Computed values

When BaSrSi4 (P-3m1) is calculated with DFT (r2SCAN), the intermediate-to-maximum principal plasma frequency ratio is 1, the integrated solar absorptance A_sol of an optically flat surface is 59 %, the visible light transmission (VLT) at 10 nm film thickness is 33 %, the plasmonic figure of merit −ε′/ε″ at 250 nm is 0.41, the reflectance R at λ = 250 nm is 56 % and the reflectance difference between polarizations at 250 nm is 17 points.
When BaHf2N3 (P-3m1) is calculated with DFT (r2SCAN), the intermediate-to-maximum principal plasma frequency ratio is 1, the integrated solar absorptance A_sol of an optically flat surface is 55 %, the visible light transmission (VLT) at 10 nm film thickness is 86 %, the plasmonic figure of merit −ε′/ε″ at 633 nm is 0.00, the reflectance R at λ = 633 nm is 15 % and the reflectance difference between polarizations at 633 nm is 3 points.
We ran DFT (r2SCAN) on Hf₅Te₄ (I4/m) and found that its intermediate-to-maximum principal plasma frequency ratio is 0.99, its integrated solar absorptance A_sol of an optically flat surface is 49 %, its visible light transmission (VLT) at 10 nm film thickness is 37 %, its plasmonic figure of merit −ε′/ε″ at 633 nm is 0.04, its reflectance R at λ = 633 nm is 48 % and its reflectance difference between polarizations at 633 nm is 14 points.
We ran DFT (r2SCAN) on In₂Bi₃ (I-43d) and found that its intermediate-to-maximum principal plasma frequency ratio is 1, its integrated solar absorptance A_sol of an optically flat surface is 26 %, its visible light transmission (VLT) at 10 nm film thickness is 17 %, its plasmonic figure of merit −ε′/ε″ at 633 nm is 0.69, its reflectance R at λ = 633 nm is 73 % and its reflectance difference between polarizations at 633 nm is 0 points.
We ran DFT (r2SCAN) on Zr₃Nb₂ (R-3m) and found that its intermediate-to-maximum principal plasma frequency ratio is 1, its integrated solar absorptance A_sol of an optically flat surface is 34 %, its visible light transmission (VLT) at 10 nm film thickness is 27 %, its plasmonic figure of merit −ε′/ε″ at 633 nm is 0.35, its reflectance R at λ = 633 nm is 55 % and its reflectance difference between polarizations at 633 nm is 5 points.
We ran DFT (r2SCAN) on LaYNi₄As₄ (P4/mmm) and found that its intermediate-to-maximum principal plasma frequency ratio is 0.94, its integrated solar absorptance A_sol of an optically flat surface is 45 %, its visible light transmission (VLT) at 10 nm film thickness is 37 %, its plasmonic figure of merit −ε′/ε″ at 633 nm is 0.09, its reflectance R at λ = 633 nm is 53 % and its reflectance difference between polarizations at 633 nm is 21 points.
We ran DFT (r2SCAN) on epsilon-Ti₂N (P4₂/mnm) and found that its intermediate-to-maximum principal plasma frequency ratio is 0.61, its integrated solar absorptance A_sol of an optically flat surface is 47 %, its visible light transmission (VLT) at 10 nm film thickness is 23 %, its plasmonic figure of merit −ε′/ε″ at 633 nm is 0.00, its reflectance R at λ = 633 nm is 49 % and its reflectance difference between polarizations at 633 nm is 4 points.
When Y₄P₂S (R-3m) is calculated with DFT (r2SCAN), the intermediate-to-maximum principal plasma frequency ratio is 1, the integrated solar absorptance A_sol of an optically flat surface is 58 %, the visible light transmission (VLT) at 10 nm film thickness is 61 %, the plasmonic figure of merit −ε′/ε″ at 633 nm is 0.23, the reflectance R at λ = 633 nm is 41 % and the reflectance difference between polarizations at 633 nm is 28 points.